Calculated properties

When the reaction InMe3 → InMe2* + Me* (dissociative adsorption) on clean m-HfO$_{2}$($\bar{1}$11) (1.31 nm² cell) is calculated with HSE06-D3(BJ)//r²SCAN+rVV10 (remark: the saddle may be that of another motion), the calculated gap of the thin slab with its surface states (at the transition state) is 4.55 eV.

When the reaction O-Ni(C5H5)* + N2H4 → O-Ni(NHNH2)* + CpH (co-reactant's ligand exchange; following O-H* + NiCp2 → O-Ni(C5H5)* + CpH; the grafted Ni is bonded to one O of the surface) on hydroxylated (101) surface of α-cristobalite SiO$_{2}$, 4.9 OH nm⁻², all single silanols (1.63 nm² cell) is calculated with HSE06-D3(BJ)//r²SCAN+rVV10 (remark: r2SCAN+rVV10 missed its lab check on barriers), the activation barrier (from the adsorbed state) is 1.69 eV, the transition-state energy (relative to the separated reactants) is 0.52 eV, the reverse barrier (from the adsorbed products) is -0.05 eV and the overall barrier (largest rise from any state to a later one, desorption included) is 1.74 eV.

We ran HSE06+D3(BJ) on an O vacancy near the interface of amorphous Al2O3 on SnO(001) (7.6 Å into the SnO from interface 1, total charge 0, reaction: the O vacancy + H2 → 2 H on its cations) (remark: one path at one site in one model; not checked against measurements) and found that its forward barrier is 0.25 eV, its reverse barrier is 0.99 eV and its reaction energy (final less initial state) is -0.73 eV.

When a non-bridging O bonded to one Si, replaced by F, near the interface of a-SiO$_{2}$ on single-layer MoS$_{2}$ (3.4 Å into the amorphous SiO2 from interface 2) is calculated with HSE06+D3(BJ) (remark: one site in one model; shallow levels aren't counted), the stable charge across the gap of monolayer MoS2 is 0.00 e.

When gaseous BMe2(tBu) (name: (tert-butyl)dimethylborane) is calculated with ωB97M-V//ωB97X-D3(BJ), the change in the cation's energy on relaxing from the neutral's geometry is -0.94 eV.

We ran LAK on r²SCAN geometries on an O atom (bonded to 2 In and 1 Ga; to 3 In and 1 Ga without the defect; 2.63 Å from the defect) at interstitial H (charge -1; as a hydroxyl; nearest metals In at 2.6 Å, In at 2.7 Å, In at 2.8 Å, Zn at 3.2 Å and In at 3.2 Å) in In-Ga-Zn oxide (amorphous, 4:1:1 metal atomic ratio) (remark: such values missed their lab check; a learned potential made the glass; it may ionize in a larger cell; metals trap two of the electrons, and in HSE06 such forms are almost never as stable as charge +1) and found that its quadrupole coupling C_Q of ¹⁷O is 3.97 MHz.

We ran r²SCAN ΔSCF on r²SCAN+rVV10 geometries on a C atom (bonded to H and 2 C, and to Co of the surface; one of 2 alike) of intact adsorbed RuCp2 on clean Co(0001) (coverage 1.19 per nm²) (remark: not checked against measurements; partly dissociated, with a bond stretched by over 18%; at best metastable, as a reacted form is lower) and found that its core-level C 1s binding-energy shift (relative to C bonded to H, 2 C and Ru in gaseous RuCp2, after adding the adsorbate-free surface's work function) is -1.23 eV, its initial-state part of the C 1s shift (relative to C bonded to H, 2 C and Ru in gaseous RuCp2, after adding the adsorbate-free surface's work function) is 1.55 eV and its final-state (screening) part of the C 1s shift (relative to C bonded to H, 2 C and Ru in gaseous RuCp2, after adding the adsorbate-free surface's work function) is -2.78 eV.

When a Si atom (bonded to 2 O at 1.65 to 1.66 Å, 1 C at 2.07 Å and 1 Si at 2.46 Å; 1.4 Å from the defect's centre; 1.5 Å into the amorphous SiO2 from the interface at the C face (000-1) of 4H-SiC) at an O vacancy (charge 0; 2.3 Å into the amorphous SiO2 from the interface at the C face (000-1) of 4H-SiC) in a stack of nitrided SiO$_{2}$ on the (0001) and (000-1) faces of 4H-SiC is calculated with r²SCAN ΔSCF on HSE06 geometries (remark: atoms' shifts narrowly missed their lab check; one small model of the interface; the frozen core made Si's shifts 12% too large in test molecules; includes this model's interface dipole), the core-level Si 2p binding-energy shift (relative to the mean line inside the 4H-SiC without the defect) is 1.72 eV.